Simulation summary

r2SCAN ΔSCF gives an O atom (neighbours Ga at 1.97 Å (which has 3 O), Ga at 1.98 Å (6 O), In at 2.08 Å (5 O), Ga at 2.28 Å (5 O); 2.54 Å from the defect) at an O vacancy holding two H (charge 0; as two H on metals; the missing O was bonded to 1 In and 2 Ga; nearest metals Ga at 1.9 Å, Ga at 2.0 Å, In at 2.2 Å, In at 3.5 Å and Ga at 3.7 Å) in amorphous In-Ga oxide (In:Ga = 1:1) (remark: not checked against measurements; a learned potential made the glass) a core-level O 1s binding-energy shift (relative to its element's mean in the defect-free film) of 0.39 eV.

r2SCAN ΔSCF on HSE06 geometries gives an O atom (bonded to 3 Al at 1.77 to 1.84 Å; 2.6 Å from the defect's centre; 3.8 Å into the amorphous Al2O3 from the interface) at an O vacancy (charge +2; 5.2 Å into the amorphous Al2O3 from the interface) in a stack of amorphous ZrO2 on amorphous Al2O3 (remark: atoms' shifts narrowly missed their lab check; one small model of the interface; includes a wider rearrangement of the stack) a core-level O 1s binding-energy shift (relative to the same atom without the defect) of 0.55 eV.

HSE06 ΔSCF predicts that an O atom (bonded to 2 Si at 1.63 to 1.64 Å with an angle of 125°; 3.0 Å from the defect's centre; 2.8 Å into the amorphous SiO2 from the interface) at a Si dangling bond (backed by three C) with added F (charge 0; 0.3 Å into the amorphous SiO2 from the interface) in a stack of SiO₂/4H-SiC(11̄00) interface (remark: atoms' shifts narrowly missed their lab check; one small model of the interface) has a core-level O 1s binding-energy shift (relative to the mean line inside the amorphous SiO2 without the defect) of -0.35 eV.

HSE06 ΔSCF predicts that an O atom (bonded to 1 N at 1.54 Å and 2 Al at 1.79 to 1.80 Å; bonded to the added N; 4.3 Å into the amorphous Al2O3 from the interface) at an O vacancy with added N (charge +1; 5.2 Å into the amorphous Al2O3 from the interface) in a stack of amorphous Al2O3 on amorphous In3GaZn2O8 (remark: atoms' shifts narrowly missed their lab check; one small model of the interface; includes a wider rearrangement of the stack) has a core-level O 1s binding-energy shift (relative to the same atom without the defect) of 1.64 eV.

r2SCAN ΔSCF on r2SCAN+rVV10 geometries predicts that an O atom (bonded to C and Si, and to Hf of the surface) of intact adsorbed SiMe3(OMe) on hydroxylated m-HfO₂(1̄11) with terminal and bridging OH coverages of 2.3 and 2.3 nm⁻² (coverage 0.76 per nm²) (remark: not checked against measurements; at best metastable, as a reacted form is lower) has a core-level O 1s binding-energy shift (relative to O bonded to C and Si in gaseous SiMe3(OMe)) of 0.55 eV, an initial-state part of the O 1s shift (relative to O bonded to C and Si in gaseous SiMe3(OMe)) of 2.04 eV and a final-state (screening) part of the O 1s shift (relative to O bonded to C and Si in gaseous SiMe3(OMe)) of -1.49 eV.

PBEsol ΔSCF on HSE06 geometries gives an O atom (bonded to 2 Si at 1.59 to 1.72 Å with an angle of 131°; 2.3 Å from the defect's centre; 1.2 Å into the amorphous SiO2 from the interface) at interstitial H (charge -1; 0.1 Å into the Si from the interface) in a stack of SiO₂/Si(110) (remark: atoms' shifts narrowly missed their lab check; one small model of the interface) a core-level O 1s binding-energy shift (relative to the same atom without the defect) of -1.12 eV, an initial-state part of the O 1s shift (relative to the same atom without the defect) of -1.07 eV and a final-state (screening) part of the O 1s shift (relative to the same atom without the defect) of -0.05 eV.

PBEsol ΔSCF on r2SCAN geometries gives an O atom (bonded to 1 H at 1.00 Å and 3 Al at 1.91 to 2.09 Å; bonded to the added H; 3.5 Å into the amorphous Al2O3 from the electrode's outer plane) at interstitial H (2.5 Å into the amorphous Al2O3 from the electrode's outer plane) in a stack of sandwich of non-crystalline Al₂O₃ between TiN(001) slabs (oxygen content raised by 5.2 atoms per nm²) (remark: atoms' shifts narrowly missed their lab check; one small model of the interface; the stack has a lower, rebuilt form) a core-level O 1s binding-energy shift (relative to the same atom without the defect) of 2.13 eV, an initial-state part of the O 1s shift (relative to the same atom without the defect) of 1.94 eV and a final-state (screening) part of the O 1s shift (relative to the same atom without the defect) of 0.19 eV.

r2SCAN ΔSCF predicts that an O atom (neighbours Ga at 1.88 Å (which has 4 O), Ga at 1.91 Å (4 O), Zn at 2.05 Å (4 O), Zn at 2.23 Å (4 O); 2.73 Å from the defect) at an O vacancy holding two H (charge 0; as two H on metals; the missing O was bonded to 2 Ga and 1 Zn; nearest metals Ga at 1.9 Å, Zn at 2.1 Å, Ga at 2.5 Å, Ga at 3.1 Å and Zn at 3.4 Å) in amorphous form of InGaZnO₄ (remark: not checked against measurements; a learned potential made the glass) has a core-level O 1s binding-energy shift (relative to its element's mean in the defect-free film) of 1.21 eV.